Formula & Case & Theory & Remark & Activation energy from the adsorbed reactant [eV] & TS energy vs. gas-phase reactant [eV] \\
\hline
the reaction TiCpCl3* → TiCpCl2* + Cl* on Al-terminated Al3Ti(110) precovered with 17.1 Al per nm² & 1.4 nm² cell & RPBE//rev-vdW-DF2 & the path may rise further; only an estimate, as no saddle converged & 0.35 & 0.40 \\